{"compound": "silicon (100) (clean p(2×2) buckled-dimer starting surface, added fluorine coverage 13.5 nm⁻²)", "system": "one impact of a neutral 5 eV F atom, 0° incidence (along the normal), aimed 0.1 Å from the top Si atom, passing an F 0.8 Å above the top at 1.30 Å and another F 0.6 Å above the top at 1.50 Å, slab temperature 0 K", "method": "r²SCAN molecular dynamics", "remark": "the total energy wasn't well conserved; one trajectory, not a mean", "final kinetic energy of the remaining atoms after 260 fs [eV]": 4.29, "end-of-run PE gain (after 260 fs) [eV]": 0.32, "time-integrated power lost through damping to the surrounding solid at the end of the 260 fs trajectory [eV]": 0.55}
{"compound": "rearranged form of amorphous SiO2 with F", "system": "one impact of a neutral 50 eV Ar atom, incident along the normal, on a line that passes 0.81 Å from F at the top and 1.47 Å from Si 1.3 Å below the top, slab at 0 K", "method": "r²SCAN molecular dynamics", "remark": "the total energy wasn't well conserved; one trajectory, not a mean; a learned potential made the glass", "final kinetic energy of the remaining atoms after 700 fs [eV]": 6.00, "end-of-run PE gain (after 700 fs) [eV]": 7.90, "time-integrated power lost through damping to the surrounding solid at the end of the 700 fs trajectory [eV]": 37.79}